DFT results

N5 Sc3 Y2 in C2/m, Zr substituting for Y (ZrY), 16.7% Zr substitution by DFT (PBEsol) → lattice constant a 10.29 Å, lattice constant b 4.626 Å, lattice constant c 7.277 Å, mean distance from the doped site to its 6 nearest neighbours 2.253 Å, change in volume per atom -1.653 %
ordered W0.25Mo0.75S1.5Se0.5 in P3m1 by PBE+D3(BJ) → lattice constant a 3.181 Å, lattice constant c 24.49 Å
ordered Ta0.5Nb0.5Ru in P4/mmm, -0.8% biaxial strain in the (001) plane by DFT (PBEsol) → lattice constant a 3.007 Å, lattice constant c 6.838 Å
Hf1 Si2, (001)-oriented slab, slab thickness of about 9 Å by DFT (PBEsol) → lattice constant a 3.659 Å, lattice constant b 14.39 Å, mean distance to the nearest neighbour 2.521 Å, height between the outermost atoms 7.528 Å
ordered W0.5Mo0.5O3 in P4cc, N substituting for O (NO) (next to 1 W), 1/24 substitution by DFT (r2SCAN) → lattice constant a 5.194 Å, lattice constant c 8.067 Å, mean distance from the doped site to its nearest neighbour 1.799 Å, change in volume per atom 0.399 %
ordered InP0.5As0.5 in R3m, Si substituting for In (SiIn) (next to 4 As), 25% Si substitution by DFT (r2SCAN) → lattice constant a 4.238 Å, lattice constant c 39.60 Å, mean distance from the doped site to its 4 nearest neighbours 2.466 Å, change in volume per atom -5.311 %
Ga1 Ir1 Th1 in P31m by DFT (r2SCAN) → lattice constant a 7.227 Å, lattice constant c 4.089 Å
ordered W0.5Mo0.5S1.75Se0.25 in Cm, Sb substituting for W (SbW) (site 2 of 2), 1/4 substitution by PBE+D3(BJ) → lattice constant a 24.76 Å, lattice constant b 3.254 Å, lattice constant c 5.633 Å, mean distance from the doped site to its 6 nearest neighbours 2.540 Å, change in volume per atom 4.161 %